Simulation summary

According to HSE06, a-In-Zn-O (In:Zn = 1:1) containing an H_i defect (mean over 3 sites with 1 In + 2 Zn around the site, Fermi level at the conduction band minimum, against ½H2) (remark: a learned potential made the glass; not checked against measurements; some of its traps are shallow in r2SCAN, and may ionise in a larger cell) has a defect formation energy for q = -1, with only the hydride counted at q = -1 of 1.13 eV.
At the r2SCAN level, F on O's site in amorphous InGaZnO4 (cooled at 270 K/ps) (mean over sites, Fermi level at the conduction band minimum, against ½F2 and ½O2) (remark: a learned potential made the glass; not checked against measurements; some of its traps are shallow in r2SCAN, and may ionise in a larger cell) shows a ΔEf (charge -1) of 0.59 eV.
At the optB88-vdW//rev-vdW-DF2 level, adsorbed MoO(OH) on the Mo–Si-terminated t-MoSi₂(110) surface (t = tetragonal) (remark: the same calculation in rev-vdW-DF2 missed its lab check) shows a formation energy (reference species: Mo(s), H₂O(g), H₂(g)) of -1.56 eV.
According to RPBE//rev-vdW-DF2, cyclo[CCHCHCHCH] adsorbed on Al/Sc-terminated Al3Sc(111) precovered with 10.3 N per nm² (1.16 nm² cell) (remark: the same calculation in rev-vdW-DF2 missed its lab check on clean surfaces; the surface itself rearranges; may include a further rebuilding of the surface) has an E_f (vs. CH₄(g), H₂(g)) of 5.71 eV and a weakening of adsorption relative to the clean surface (positive if weaker) of -0.74 eV.
According to r2SCAN+rVV10//rev-vdW-DF2, Ti(CH3)2 adsorbed on Si-terminated C49-TiSi2(021) (axes a < c < b) (remark: the same calculation in rev-vdW-DF2 missed its lab check; a bond is so stretched that an adsorbate may be little more than its pieces) has a formation energy (reference species: Ti(s), CH₄(g), H₂(g)) of -0.18 eV.
At the r2SCAN level, Cl on O's site in amorphous In-Ga-Zn oxide (In:Ga:Zn = 2:1:1) (at an O site originally bonded to Ga at 1.84 Å, Zn at 1.86 Å, In at 2.14 Å, Fermi level at the conduction band minimum, against ½Cl2 and ½O2) (remark: a learned potential made the glass; not checked against measurements; one site in one model; includes a lasting rearrangement of the glass) shows a ΔEf (charge +1) of 0.84 eV.
According to RPBE//rev-vdW-DF2, BC* on γ-TiAl(110) with Al termination (remark: the same calculation in rev-vdW-DF2 missed its lab check) has a formation energy taking BH₃(g), CH₄(g) and H₂(g) as reference states of 0.86 eV.
At the RPBE//rev-vdW-DF2 level, Ru(cyclo[CCHCHCHCHCH])(ads) on ruthenium (0001) (remark: the same calculation in rev-vdW-DF2 missed its lab check) shows a formation energy (reference species: Ru(s), CH₄(g), H₂(g)) of 8.31 eV.